{"compound": "reaction Mo(Cp)* + H* → Mo* + CpH* on Mo(111)", "method": "optB88-vdW//rev-vdW-DF2", "remark": "this method puts whole depositions too far uphill", "surface reaction energy ΔE, each adsorbate in its own cell [eV]": 1.16}
{"compound": "reaction Ru(Me-amd)2(CO)2* + H* → Ru(Me-amd)(CO)2* + HMe-amd* on Ru(0001)", "system": "HMe-amd: N,N'-dimethylacetamidine, Me-amd: N,N'-dimethylacetamidinate", "method": "r2SCAN+rVV10//rev-vdW-DF2", "remark": "this method puts whole depositions too far uphill", "surface reaction energy ΔE, each adsorbate in its own cell [eV]": -1.43}
{"compound": "a-SiO₂ slab with 4.1 surface OH per nm²", "system": "reaction O-H* + HfCp2Me2 → O-Hf(C5H5)2Me* + CH4 (HfCp2Me2 = bis(cyclopentadienyl)dimethylhafnium) at a full inhibitor layer of acetic acid (bound by AcOH + OH* → C2H3O2* + H2O; 3.4 per nm²), 1.45 nm² cell", "method": "r2SCAN+rVV10", "remark": "not checked against measurements; a spectator ligand has slipped on or left its metal; one patch of a glass that a learned potential made; the slab has a lower form", "ΔE, separated reactants → adsorbed products [eV]": -0.70, "E(separated products) − E(separated reactants) [eV]": -0.54}